Relaxed structures from a DFT study of an ordered monolayer of the phosphonic acid C6H7O3P (R-PO(OH)2 → RPO3H* + H*, R = phenyl, H* on a surface anion) on bare wurtzite ZnO(10-10)

They can include metastable forms, forms that only their symmetry keeps from distorting, and reference structures, such as a clean host or a free molecule. Many lattices were held, and may come from another functional. Learned potentials proposed many of the starting structures, and made any amorphous part.

A slab (12 C, 14 H, 30 O, 2 P and 24 Zn atoms), relaxed in rev-vdW-DF2 with the first 24 atoms held:
82
Lattice="-6.4513 5.1962 0 -3.2257 -5.1962 0 0 0 36" pbc="T T F"
O -4.84 -3.225 1
O -8.066 1.972 1
O -4.84 1.972 1
Zn -8.07 0.163 1.344
Zn -4.844 0.163 1.344
Zn -1.618 0.163 1.344
Zn -3.227 -2.618 1.815
Zn -6.453 2.578 1.815
Zn -3.227 2.578 1.815
O -6.457 -0.655 1.964
O -3.231 -0.655 1.964
O -6.457 4.541 1.964
O -3.223 -3.256 3.765
O -6.449 1.941 3.765
O -3.223 1.941 3.765
Zn -6.452 -0.017 3.878
Zn -3.227 -0.017 3.878
Zn -6.452 5.179 3.878
Zn -4.836 -2.64 4.675
Zn -8.061 2.556 4.675
Zn -4.836 2.556 4.675
O -8.065 -0.666 4.758
O -4.839 -0.666 4.758
O -1.613 -0.666 4.758
O -4.842 -3.246 6.589
Zn -8.045 -0.033 6.643
Zn -4.846 -0.025 6.646
Zn -1.611 -0.028 6.641
O -8.086 1.95 6.596
O -4.831 1.957 6.607
Zn -3.249 -2.639 7.603
O -6.444 -0.668 7.62
O -3.229 -0.646 7.596
Zn -6.465 2.541 7.571
Zn -3.206 2.531 7.621
O -6.442 4.532 7.577
Zn -9.62 0.057 9.403
O -3.299 -3.187 9.498
Zn -6.469 -0.089 9.508
Zn -3.237 -0.016 9.454
O -6.507 1.893 9.45
O -3.193 1.944 9.52
O -1.571 -0.689 10.306
O -8.099 -0.719 10.417
Zn -4.882 2.505 10.425
O -4.811 -0.715 10.468
Zn -8.079 2.507 10.465
Zn -4.893 -2.737 10.821
H -1.409 -0.271 11.203
H -4.879 -0.175 11.312
H -8.175 -0.451 11.526
O -4.078 -4.147 12.128
O -5.077 1.415 12.074
O -1.949 -2.789 12.362
O -6.219 -2.344 12.405
O -8.387 -0.142 12.781
P -2.701 -4.02 12.905
H -2.119 0.584 12.982
P -3.902 1.788 13.016
O -3.082 0.441 13.272
H -6.356 1.028 14.327
H -2.9 -1.559 14.442
C -3.099 -3.709 14.627
C -4.569 2.22 14.617
C -5.779 1.64 15.027
C -3.144 -2.39 15.106
H -6.609 4.586 15.1
H -6.121 -1.718 15.164
C -3.429 -4.778 15.473
C -3.831 3.022 15.498
C -6.239 1.85 16.329
C -3.511 -2.146 16.43
H -7.187 1.407 16.646
C -3.804 -4.523 16.793
H -3.544 -1.116 16.797
C -4.296 3.226 16.796
C -5.492 2.634 17.214
C -3.844 -3.211 17.272
H -0.838 -0.161 17.449
H -6.948 -1.343 17.484
H -5.851 2.794 18.234
H -4.142 -3.018 18.306

A slab (12 C, 14 H, 30 O, 2 P and 24 Zn atoms), relaxed in rev-vdW-DF2 with the first 24 atoms held:
82
Lattice="-6.4513 5.1962 0 -3.2257 -5.1962 0 0 0 36" pbc="T T F"
O -4.84 -3.225 1
O -8.066 1.972 1
O -4.84 1.972 1
Zn -8.07 0.163 1.344
Zn -4.844 0.163 1.344
Zn -1.618 0.163 1.344
Zn -3.227 -2.618 1.815
Zn -6.453 2.578 1.815
Zn -3.227 2.578 1.815
O -6.457 -0.655 1.964
O -3.231 -0.655 1.964
O -6.457 4.541 1.964
O -3.223 -3.256 3.765
O -6.449 1.941 3.765
O -3.223 1.941 3.765
Zn -6.452 -0.017 3.878
Zn -3.227 -0.017 3.878
Zn -6.452 5.179 3.878
Zn -4.836 -2.64 4.675
Zn -8.061 2.556 4.675
Zn -4.836 2.556 4.675
O -8.065 -0.666 4.758
O -4.839 -0.666 4.758
O -1.613 -0.666 4.758
O -4.835 -3.233 6.596
Zn -8.053 -0.039 6.64
Zn -1.632 -0.018 6.643
O -8.064 1.941 6.588
O -4.832 1.94 6.602
Zn -4.833 -0.046 6.666
O -6.458 4.506 7.544
Zn -3.215 -2.612 7.561
O -6.459 -0.661 7.621
Zn -6.454 2.518 7.584
Zn -3.222 2.537 7.601
O -3.215 -0.628 7.655
O -3.192 -3.25 9.43
Zn -6.445 5.185 9.362
Zn -6.414 -0.043 9.513
O -6.453 1.942 9.499
O -3.203 1.927 9.498
Zn -3.271 -0.049 9.585
O -8.091 -0.684 10.38
O -1.555 -0.693 10.41
Zn -4.801 -2.654 10.463
O -4.866 -0.703 10.462
Zn -8.05 2.475 10.52
Zn -4.823 2.504 10.473
H -8.411 -0.432 11.328
H -1.257 -0.442 11.339
H -5.236 -0.456 11.824
O -4.54 -3.255 12.303
O -1.985 -2.986 12.384
O -9.526 -0.117 12.416
O -4.75 2.269 12.377
P -3.177 -3.849 12.843
O -5.542 -0.156 12.81
H -2.452 1.167 12.934
O -3.166 0.525 13.321
P -4.653 1.037 13.269
C -3.358 -3.709 14.627
H -3.108 -1.555 14.619
H -0.444 -0.633 14.917
H -6.985 0.282 14.866
C -5.154 1.433 14.936
C -3.345 -2.437 15.222
H -3.39 2.652 15.286
C -3.66 -4.844 15.392
C -6.348 0.932 15.47
C -4.327 2.269 15.703
C -3.648 -2.303 16.577
C -0.734 0.494 16.75
C -6.713 1.268 16.775
H -3.65 -1.31 17.035
C -4.699 2.6 17.004
H -7.65 0.887 17.187
C -3.964 -3.434 17.338
H -0.974 -0.392 17.343
C -5.891 2.1 17.539
H -4.055 3.251 17.601
H -4.214 -3.326 18.397
H -6.18 2.36 18.561

A slab (12 C, 14 H, 30 O, 2 P and 24 Zn atoms), relaxed in rev-vdW-DF2 with the first 24 atoms held:
82
Lattice="9.677 0 0 0 5.1962 0 0 0 36" pbc="T T F"
O 1.611 1.972 1
O 4.837 1.972 1
O 8.062 1.972 1
Zn 1.607 0.163 1.344
Zn 4.833 0.163 1.344
Zn 8.059 0.163 1.344
Zn 3.224 2.578 1.815
Zn 6.45 2.578 1.815
Zn 9.676 2.578 1.815
O 3.22 4.541 1.964
O 6.446 4.541 1.964
O 9.671 4.541 1.964
O 0.003 1.941 3.765
O 3.228 1.941 3.765
O 6.454 1.941 3.765
Zn -0.001 5.179 3.878
Zn 3.225 5.179 3.878
Zn 6.45 5.179 3.878
Zn 1.616 2.556 4.675
Zn 4.841 2.556 4.675
Zn 8.067 2.556 4.675
O 1.612 4.53 4.758
O 4.838 4.53 4.758
O 8.064 4.53 4.758
O 1.624 1.946 6.609
O 4.823 1.944 6.588
O 8.086 1.947 6.588
Zn 4.799 5.16 6.645
Zn 8.088 5.166 6.634
Zn 1.628 5.152 6.671
Zn 6.455 2.533 7.538
O 6.448 4.519 7.528
Zn 0.009 2.55 7.594
Zn 3.232 2.545 7.611
O 9.674 4.54 7.617
O 3.232 4.54 7.672
O 6.468 1.924 9.419
Zn 6.46 5.157 9.358
O 3.264 1.93 9.507
O 9.674 1.944 9.494
Zn 0.031 5.163 9.509
Zn 3.178 5.148 9.593
O 1.578 4.505 10.448
O 4.894 4.486 10.428
O 8.037 4.497 10.385
Zn 4.875 2.469 10.49
Zn 8.074 2.482 10.494
Zn 1.624 2.552 10.465
H 7.715 4.758 11.326
H 5.229 4.737 11.352
H 1.204 4.744 11.817
O 5.159 1.983 12.347
O 7.744 2.144 12.353
O 1.768 2.247 12.365
O 6.567 5.076 12.415
P 6.518 1.35 12.845
O 0.892 5.057 12.796
H 3.999 1.096 12.991
O 3.289 0.43 13.306
P 1.823 1.02 13.26
H 0.051 3.075 14.255
C 6.418 1.474 14.637
H 5.155 3.232 14.603
C 1.336 1.463 14.919
H 7.637 4.915 14.963
C 0.439 2.524 15.115
C 5.658 2.492 15.232
C 7.065 0.522 15.438
H 2.563 5.137 15.851
C 1.856 0.758 16.015
C 0.067 2.873 16.413
C 5.538 2.547 16.621
H 9.053 3.703 16.571
C 6.949 0.59 16.826
H 4.937 3.336 17.081
C 1.471 1.111 17.308
C 6.181 1.597 17.418
C 0.578 2.169 17.505
H 7.444 5.04 17.452
H 1.872 0.561 18.162
H 6.081 1.636 18.506
H 0.28 2.447 18.52

A slab (6 C, 7 H, 19 O, 1 P and 16 Zn atoms), relaxed in rev-vdW-DF2 with the first 16 atoms held:
49
Lattice="-3.2257 5.1962 0 -3.2257 -5.1962 0 0 0 36" pbc="T T F"
O -4.84 1.972 1
O -1.615 1.972 1
Zn -4.844 0.163 1.344
Zn -1.618 0.163 1.344
Zn -3.227 -2.618 1.815
Zn -3.227 2.578 1.815
O -3.231 -0.655 1.964
O -3.231 4.541 1.964
O -3.223 -3.255 3.765
O -3.223 1.941 3.765
Zn -3.227 -0.017 3.878
Zn -3.227 5.179 3.878
Zn -4.836 2.556 4.675
Zn -1.61 2.556 4.675
O -4.839 -0.666 4.758
O -1.613 -0.666 4.758
Zn -4.84 -0.034 6.642
O -4.827 1.949 6.593
O -1.615 1.949 6.599
Zn -1.616 -0.034 6.654
Zn -3.22 -2.628 7.558
O -3.232 -0.635 7.625
Zn -3.223 2.518 7.616
O -3.227 4.509 7.58
O -3.18 -3.256 9.424
Zn -6.371 -0.035 9.431
Zn -3.326 -0.048 9.525
O -3.232 1.938 9.542
O -1.603 -0.649 10.364
O -4.873 -0.734 10.49
Zn -4.835 2.537 10.507
Zn -1.561 2.513 10.496
H -1.551 -0.166 11.239
H -5.296 -0.387 11.843
O -1.225 1.362 12.077
O -2.108 -2.836 12.372
O -5.736 -0.147 12.785
P -3.107 -3.893 12.866
H -3.474 -1.465 14.389
C -3.471 -3.624 14.596
C -3.629 -2.311 15.064
H -0.332 -0.535 15.086
C -0.456 0.486 15.458
C -3.993 -2.088 16.392
H -4.119 -1.065 16.753
C -0.822 0.717 16.784
C -4.203 -3.171 17.251
H -0.991 -0.13 17.453
H -4.492 -2.994 18.289

A slab (6 C, 7 H, 19 O, 1 P and 16 Zn atoms), relaxed in rev-vdW-DF2 with the first 16 atoms held:
49
Lattice="6.4513 0 0 0 5.1962 0 0 0 36" pbc="T T F"
O 1.611 1.972 1
O 4.837 1.972 1
Zn 1.607 0.163 1.344
Zn 4.833 0.163 1.344
Zn 3.224 2.578 1.815
Zn 6.45 2.578 1.815
O 3.22 4.541 1.964
O 6.446 4.541 1.964
O 0.003 1.941 3.765
O 3.228 1.941 3.765
Zn 3.225 5.179 3.878
Zn 6.45 5.179 3.878
Zn 1.616 2.556 4.675
Zn 4.841 2.556 4.675
O 1.612 4.53 4.758
O 4.838 4.53 4.758
O 1.585 1.949 6.595
O 4.87 1.949 6.595
Zn 1.574 5.164 6.647
Zn 4.879 5.164 6.647
Zn 3.228 2.532 7.536
O 3.227 4.519 7.515
Zn 0.001 2.558 7.632
O 0.001 4.555 7.693
Zn 3.225 5.158 9.348
O 3.227 1.923 9.41
O 6.45 1.961 9.538
Zn 0.002 5.187 9.6
O 1.658 4.489 10.406
O 4.795 4.49 10.409
Zn 1.64 2.476 10.524
Zn 4.811 2.476 10.523
H 2.06 4.758 11.334
H 4.4 4.756 11.334
O 3.215 5.065 12.312
O 1.928 2.045 12.353
O 4.521 2.047 12.355
P 3.226 1.333 12.819
C 3.225 1.344 14.611
H 1.9 4.831 14.747
H 4.561 3.035 14.77
C 2.454 0.397 15.302
C 3.962 2.304 15.318
C 2.418 0.418 16.696
C 3.925 2.315 16.713
H 1.823 4.871 17.232
H 4.498 3.066 17.262
C 3.152 1.376 17.401
H 3.126 1.387 18.493

A slab (6 C, 7 H, 19 O, 1 P and 16 Zn atoms), relaxed in rev-vdW-DF2 with the first 16 atoms held:
49
Lattice="-3.2257 5.1962 0 -3.2257 -5.1962 0 0 0 36" pbc="T T F"
O -4.84 1.972 1
O -1.615 1.972 1
Zn -4.844 0.163 1.344
Zn -1.618 0.163 1.344
Zn -3.227 -2.618 1.815
Zn -3.227 2.578 1.815
O -3.231 -0.655 1.964
O -3.231 4.541 1.964
O -3.223 -3.255 3.765
O -3.223 1.941 3.765
Zn -3.227 -0.017 3.878
Zn -3.227 5.179 3.878
Zn -4.836 2.556 4.675
Zn -1.61 2.556 4.675
O -4.839 -0.666 4.758
O -1.613 -0.666 4.758
Zn -1.611 -0.033 6.642
O -1.622 1.949 6.594
O -4.835 1.95 6.598
Zn -4.835 -0.032 6.654
Zn -3.229 -2.627 7.558
O -3.22 -0.634 7.624
Zn -3.227 2.522 7.612
O -3.224 4.513 7.582
O -3.264 -3.254 9.424
Zn -0.084 -0.034 9.435
Zn -3.122 -0.046 9.525
O -3.222 1.94 9.535
O -4.847 -0.647 10.363
Zn -1.659 -2.672 10.491
O -1.578 -0.726 10.497
Zn -1.617 2.537 10.491
H -4.896 -0.173 11.241
H -1.132 -0.38 11.89
O -5.209 1.379 12.084
O -4.363 -2.856 12.357
O -0.673 -0.139 12.81
P -3.327 -3.868 12.864
H -4.281 0.68 14.55
C -2.986 -3.531 14.587
H -4.836 -2.454 14.896
C -5.01 1.222 15.159
C -3.911 -2.811 15.356
C -4.741 1.493 16.501
C -3.632 -2.539 16.696
H -3.802 1.151 16.943
C -2.438 -2.986 17.267
H -4.348 -1.967 17.291
H -2.221 -2.767 18.315

A slab (12 C, 14 H, 46 O, 2 P and 40 Zn atoms), relaxed in rev-vdW-DF2 with the first 40 atoms held:
114
Lattice="3.2257 10.3924 0 -6.4513 5.1962 0 0 0 36" pbc="T T F"
O -1.615 1.972 1
O -4.84 7.168 1
O -1.615 7.168 1
O 1.611 7.168 1
O -1.615 12.364 1
Zn -4.844 5.359 1.344
Zn -1.618 5.359 1.344
Zn 1.607 5.359 1.344
Zn -1.618 10.555 1.344
Zn 1.607 10.555 1.344
Zn -0.001 2.578 1.815
Zn -3.227 7.774 1.815
Zn -0.001 7.774 1.815
Zn -3.227 12.97 1.815
Zn -0.001 12.97 1.815
O -3.231 4.541 1.964
O -0.005 4.541 1.964
O -3.231 9.737 1.964
O -0.005 9.737 1.964
O -3.231 14.933 1.964
O 0.003 1.941 3.765
O -3.223 7.137 3.765
O 0.003 7.137 3.765
O -3.223 12.333 3.765
O 0.003 12.333 3.765
Zn -3.227 5.179 3.878
Zn -0.001 5.179 3.878
Zn -3.227 10.376 3.878
Zn -0.001 10.376 3.878
Zn -3.227 15.572 3.878
Zn -1.61 2.556 4.675
Zn -4.836 7.752 4.675
Zn -1.61 7.752 4.675
Zn 1.616 7.752 4.675
Zn -1.61 12.948 4.675
O -4.839 4.53 4.758
O -1.613 4.53 4.758
O -4.839 9.726 4.758
O -1.613 9.726 4.758
O 1.612 9.726 4.758
O -1.621 1.948 6.618
Zn 1.602 5.183 6.639
O -4.836 7.134 6.578
O -1.581 7.134 6.592
O 1.598 7.161 6.595
Zn -1.597 10.359 6.65
O -1.624 12.338 6.583
Zn -1.605 5.147 6.657
Zn -4.838 5.153 6.652
Zn 1.589 10.347 6.666
Zn -3.211 7.747 7.523
Zn 0.023 2.539 7.564
O -3.229 4.514 7.597
O 0.018 4.528 7.612
Zn 0.007 7.762 7.62
O -3.229 9.733 7.571
Zn -0.034 12.918 7.583
Zn -3.235 12.963 7.564
O -3.227 14.951 7.609
O -0.021 9.754 7.669
O -3.23 7.167 9.398
Zn -3.215 10.378 9.415
O -3.21 12.332 9.422
O 0.027 1.914 9.492
Zn -3.152 5.198 9.467
Zn -0.049 5.181 9.502
O 0.027 7.151 9.519
Zn 3.122 10.31 9.521
O -0.064 12.297 9.522
Zn 0.054 10.298 9.619
Zn -1.629 2.674 10.139
O -4.817 4.546 10.403
O -1.613 4.522 10.408
O -4.832 9.677 10.417
Zn -1.616 7.641 10.463
Zn -4.811 7.685 10.488
O -1.667 9.68 10.48
O 1.619 9.68 10.508
Zn -1.654 12.914 10.521
Zn 1.656 7.77 10.561
H -4.785 4.991 11.292
H -4.77 10.235 11.259
H -1.869 9.909 11.455
O 1.948 6.513 12.046
O -4.5 6.699 12.138
O -1.945 7.106 12.274
O -2.144 12.666 12.357
O -2.632 10.218 12.907
P -3.18 11.653 12.894
H -1.269 4.799 12.99
P -3.243 6.874 13.045
C -2.034 4.489 13.704
H -3.173 8.958 13.663
H 1.967 8.847 13.83
C -3.107 5.352 13.978
H -1.133 2.571 14.116
O -3.492 8.057 14.054
C -1.97 3.243 14.33
C -3.622 12.188 14.552
C 2.193 8.234 14.708
C -4.103 4.968 14.887
H -4.941 5.637 15.1
C -2.969 2.86 15.228
C -4.028 3.725 15.514
H -2.853 10.434 15.557
C -3.342 11.403 15.677
H 0.298 12.271 15.708
C 1.848 8.686 15.979
H 1.352 9.653 16.096
H -1.583 13.815 16.214
C -3.692 11.861 16.95
C 2.133 7.903 17.102
H -3.478 11.243 17.825
H 1.861 8.258 18.098

A slab (12 C, 14 H, 46 O, 2 P and 40 Zn atoms), relaxed in rev-vdW-DF2 with the first 40 atoms held:
114
Lattice="-12.9026 5.1962 0 -3.2257 -5.1962 0 0 0 36" pbc="T T F"
O -8.066 -3.225 1
O -4.84 -3.225 1
O -14.517 1.971 1
O -11.291 1.972 1
O -8.066 1.972 1
Zn -14.521 0.163 1.344
Zn -11.295 0.163 1.344
Zn -8.07 0.163 1.344
Zn -4.844 0.163 1.344
Zn -1.618 0.163 1.344
Zn -6.453 -2.618 1.815
Zn -3.227 -2.618 1.815
Zn -12.904 2.578 1.815
Zn -9.678 2.578 1.815
Zn -6.453 2.578 1.815
O -12.908 -0.656 1.964
O -9.682 -0.656 1.964
O -6.457 -0.656 1.964
O -3.231 -0.656 1.964
O -12.908 4.541 1.964
O -6.449 -3.256 3.765
O -3.223 -3.256 3.765
O -12.9 1.941 3.765
O -9.674 1.941 3.765
O -6.449 1.941 3.765
Zn -12.903 -0.017 3.878
Zn -9.678 -0.017 3.878
Zn -6.452 -0.017 3.878
Zn -3.227 -0.017 3.878
Zn -12.903 5.179 3.878
Zn -8.061 -2.64 4.675
Zn -4.836 -2.64 4.675
Zn -14.513 2.556 4.675
Zn -11.287 2.556 4.675
Zn -8.061 2.556 4.675
O -11.29 -0.666 4.758
O -8.065 -0.666 4.758
O -4.839 -0.666 4.758
O -1.613 -0.666 4.758
O -11.29 4.53 4.758
O -8.056 -3.241 6.592
O -4.839 -3.243 6.592
Zn -8.068 -0.018 6.643
Zn -4.838 -0.022 6.635
Zn -1.603 -0.023 6.646
O -14.515 1.923 6.579
O -11.274 1.958 6.624
O -8.052 1.965 6.594
Zn -14.498 -0.066 6.661
Zn -11.307 -0.037 6.669
Zn -3.218 -2.614 7.534
Zn -6.45 -2.657 7.592
O -6.451 -0.671 7.566
O -9.669 -0.626 7.604
O -3.221 -0.629 7.6
Zn -12.925 2.507 7.574
Zn -9.636 2.563 7.6
Zn -6.439 2.584 7.573
O -12.906 4.5 7.588
O -12.908 -0.641 7.672
O -3.183 -3.227 9.401
Zn -16.048 0.009 9.422
Zn -6.378 -0.004 9.409
O -6.404 1.959 9.439
O -6.45 -3.247 9.507
Zn -9.777 -0.057 9.515
Zn -3.304 -0.029 9.489
O -12.937 1.932 9.525
O -9.617 1.93 9.528
Zn -12.871 -0.079 9.656
Zn -11.267 2.669 10.146
O -4.857 -0.724 10.425
O -8.032 -0.629 10.37
O -1.596 -0.638 10.36
Zn -4.795 -2.669 10.455
Zn -8.042 -2.639 10.483
O -11.275 -0.712 10.487
Zn -14.532 2.546 10.504
O -11.337 4.534 10.512
Zn -7.98 2.577 10.572
H -1.566 -0.164 11.238
H -7.991 -0.173 11.255
H -5.273 -0.403 11.696
H -15.043 -0.362 11.956
O -4.497 -3.773 12.066
O -7.65 1.424 12.17
O -8.453 -2.9 12.353
O -2.118 -2.858 12.358
O -5.75 -0.197 12.66
P -6.26 1.274 12.85
P -3.174 -3.846 12.878
O -15.52 -0.126 12.851
H -4.722 -1.735 14.055
C -3.554 -3.491 14.589
C -6.409 1.447 14.628
H -8.295 0.389 14.745
H -7.754 -2.693 14.809
C -4.338 -2.359 14.866
C -7.493 0.875 15.307
C -5.376 2.068 15.346
H -15.378 0.023 15.41
C -3.077 -4.292 15.634
C -4.636 -2.031 16.188
H -5.238 -1.143 16.4
C -7.542 0.923 16.701
C -5.433 2.115 16.74
C -3.387 -3.959 16.954
C -4.163 -2.832 17.231
H -8.387 0.475 17.229
H -7.849 -2.602 17.296
C -6.513 1.542 17.416
H -3.019 -4.584 17.77
H -4.399 -2.574 18.266
H -6.554 1.578 18.507

A slab (12 C, 14 H, 46 O, 2 P and 40 Zn atoms), relaxed in rev-vdW-DF2 with the first 40 atoms held:
114
Lattice="3.2257 10.3924 0 -6.4513 5.1962 0 0 0 36" pbc="T T F"
O -1.615 1.972 1
O -4.84 7.168 1
O -1.615 7.168 1
O 1.611 7.168 1
O -1.615 12.364 1
Zn -4.844 5.359 1.344
Zn -1.618 5.359 1.344
Zn 1.607 5.359 1.344
Zn -1.618 10.555 1.344
Zn 1.607 10.555 1.344
Zn -0.001 2.578 1.815
Zn -3.227 7.774 1.815
Zn -0.001 7.774 1.815
Zn -3.227 12.97 1.815
Zn -0.001 12.97 1.815
O -3.231 4.541 1.964
O -0.005 4.541 1.964
O -3.231 9.737 1.964
O -0.005 9.737 1.964
O -3.231 14.933 1.964
O 0.003 1.941 3.765
O -3.223 7.137 3.765
O 0.003 7.137 3.765
O -3.223 12.333 3.765
O 0.003 12.333 3.765
Zn -3.227 5.179 3.878
Zn -0.001 5.179 3.878
Zn -3.227 10.376 3.878
Zn -0.001 10.376 3.878
Zn -3.227 15.572 3.878
Zn -1.61 2.556 4.675
Zn -4.836 7.752 4.675
Zn -1.61 7.752 4.675
Zn 1.616 7.752 4.675
Zn -1.61 12.948 4.675
O -4.839 4.53 4.758
O -1.613 4.53 4.758
O -4.839 9.726 4.758
O -1.613 9.726 4.758
O 1.612 9.726 4.758
O -1.576 1.939 6.591
Zn -4.88 5.179 6.647
Zn -1.613 5.154 6.644
O -1.64 7.135 6.583
O 1.618 7.149 6.621
O -4.864 7.157 6.599
Zn -1.604 10.361 6.642
O -1.606 12.341 6.582
Zn 1.586 5.152 6.663
Zn 1.652 10.349 6.664
Zn 0.023 12.934 7.538
Zn 0.003 2.554 7.644
O -3.25 4.526 7.555
O -0.03 4.55 7.641
Zn -0.04 7.723 7.553
Zn -3.247 7.759 7.576
O -3.217 9.746 7.57
O 0.012 9.709 7.571
Zn -3.192 12.962 7.565
O -3.213 14.948 7.706
Zn -3.272 5.198 9.381
O -3.265 7.15 9.45
Zn 0.082 10.345 9.433
O 0.044 12.31 9.401
O -0.089 7.149 9.495
Zn -3.304 10.323 9.464
O -3.159 12.322 9.482
O 0.019 1.953 9.551
Zn 0.007 5.15 9.571
Zn -3.227 15.577 9.652
Zn 1.612 7.789 10.119
O -1.69 4.512 10.412
O -1.597 9.713 10.36
O -4.848 9.8 10.421
Zn -1.611 2.5 10.494
O -4.791 4.425 10.487
Zn -1.683 7.7 10.545
O 1.602 9.66 10.478
Zn -1.535 12.829 10.5
Zn -4.834 7.887 10.568
H -1.575 10.177 11.242
H -2.03 4.772 11.347
H -4.401 4.735 11.393
H 1.072 9.885 11.916
O -1.233 11.759 12.108
O -2.008 2.123 12.342
O -4.634 7.178 12.338
O -3.216 5.085 12.416
O -2.04 7.341 12.386
P -3.309 6.57 12.847
O 0.553 10.082 12.792
P 0.117 11.598 12.877
H -2.85 3.609 14.429
C -3.35 6.702 14.643
C -0.167 11.914 14.608
H -5.509 6.745 14.732
H -1.198 6.713 14.856
C -3.2 2.821 15.1
H -0.785 9.885 15.06
C -4.582 6.762 15.31
C -2.157 6.747 15.379
C -0.635 10.894 15.45
C -3.472 3.095 16.44
C -4.618 6.868 16.701
H -3.326 4.107 16.824
C -2.198 6.854 16.77
C -0.904 11.18 16.788
H -5.581 6.92 17.215
H -1.266 6.893 17.338
C -0.709 12.473 17.282
C -3.428 6.917 17.431
H -1.269 10.388 17.446
H -0.922 12.692 18.331
H -3.458 7.006 18.52
